DFT results

Within r²SCAN+rVV10, a Cl atom (bonded to Ta, and to Si of the surface; one of 2 alike) of intact adsorbed TaCl5 on uncovered (111) face of CoSi2 with a terminal silicon–cobalt–silicon trilayer (coverage 0.91 per nm²) (remark: at best metastable, as a reacted form is lower) is found to have an interatomic distance between bonded Cl and Ta atoms of 2.61 Å, a bond length between adsorbate Cl and surface Si of 2.20 Å and a vertical distance above the highest heavy atom of the adsorbate-free surface of 2.1 Å.

Within r²SCAN+rVV10, a Cl atom (in Cl2Ta; bonded to Ta) of the adsorbed product of the step O-H* + (O)2TaCl3* → (O)3TaCl2* + HCl (earlier: TaCl5 binds at O-H and loses Cl as HCl, then the grafted group loses Cl as HCl to another O-H) on amorphous SiO2 with a surface OH density of 4.1 nm⁻² (coverage 0.69 per nm²) (remark: one small patch, and a learned potential made the glass; the surface is metastable, as it has a lower form; the product may have lower forms) is found to have an interatomic distance between bonded Cl and Ta atoms of 2.26 Å and a vertical distance above the highest heavy atom of the adsorbate-free surface of 2.4 Å.

A Cl atom (bonded to Ta) of intact adsorbed TaCl5 on Rh(111) (clean surface) (coverage 1.01 per nm²) was studied in r²SCAN+rVV10, where its interatomic distance between bonded Cl and Ta atoms equals 2.36 Å and its vertical distance above the highest heavy atom of the adsorbate-free surface equals 4.5 Å.

A Cl atom (bonded to Ta; accepting an H bond from N; one of 5 alike) of intact adsorbed TaCl5 on amorphous Si3N4 surface with 4.3 NH2 and 4.3 NH groups per nm² (coverage 0.86 per nm²) was studied in r²SCAN+rVV10 (remark: one small patch, and a learned potential made the glass; the surface is metastable, as it has a lower form; a bond of the surface opens), where its interatomic distance between bonded Cl and Ta atoms equals 2.45 Å, its H···A contact length of the accepted hydrogen bond (D = N) equals 2.17 Å and its vertical distance above the highest heavy atom of the adsorbate-free surface equals 1.0 Å.

Within r²SCAN+rVV10, a Cl atom (bonded to Ta) of intact adsorbed TaCl5 on Ir(111) (clean surface) (coverage 0.98 per nm²) is found to have an interatomic distance between bonded Cl and Ta atoms of 2.33 Å and a vertical distance above the highest heavy atom of the adsorbate-free surface of 4.5 Å.

Within r²SCAN+rVV10, a Cl atom (in Cl4Ta; bonded to Ta; one of 3 alike) of reacted TaCl5 (split into Cl4Ta (on Si) and Cl (on Si)) on pristine p(2×2)-reconstructed Si(100) with buckled dimers (coverage 0.85 per nm²) (remark: other products may be lower) is found to have an interatomic distance between bonded Cl and Ta atoms of 2.30 Å and a vertical distance above the highest heavy atom of the adsorbate-free surface of 1.3 Å.

A Cl atom (bonded to Ta of the surface) of reacted SiHCl3 (split into Cl2HSi (on Ta) and Cl (on Ta)) on bare cubic TaN(100), distorted (coverage 0.65 per nm²) was studied in r²SCAN+rVV10 (remark: the thin slab distorts; the surface is metastable, as it has a lower form; other products may be lower), where its bond length between adsorbate Cl and surface Ta equals 2.41 Å and its vertical distance above the highest heavy atom of the adsorbate-free surface equals 1.9 Å.

A Cl atom (bonded to Ta, and to 2 Ru of the surface) of intact adsorbed TaCl5 on Ru(0001), with a quarter layer of O in hcp hollows (2×2) (coverage 0.99 per nm²) was studied in r²SCAN+rVV10, where its interatomic distance between bonded Cl and Ta atoms equals 2.64 Å, its shortest Cl–Ru bond length to the surface equals 2.48 Å, its length of the longest bond from chlorine to surface ruthenium equals 2.49 Å and its vertical distance above the highest heavy atom of the adsorbate-free surface equals 1.0 Å.